First-principles data

- LaZnGa (No. 12): PET-OMat-S (machine-learned potential) bulk modulus 51 GPa
- WMn2Ni (No. 123): MACE-MPA-0 (machine-learned potential) bulk modulus 196 GPa
- Zr2PdAu3Al2 (No. 156): EAM (force field) bulk modulus 99 GPa
- Y3Sb2Te (No. 164): r2SCAN meta-GGA bulk modulus 63 GPa
- W2GaC (No. 166), in the Nb2GaC lattice: SevenNet-0 (machine-learned potential) bulk modulus 47 GPa
- BeHg3S2Te2 (No. 160): DFT (PBEsol) bulk modulus 53 GPa
- Mn2CoNi9 (No. 123): MACE-MPA-0 (machine-learned potential) bulk modulus 197 GPa
- ordered InSb0.6As0.4 (No. 5): DFT (PBEsol) bulk modulus 47 GPa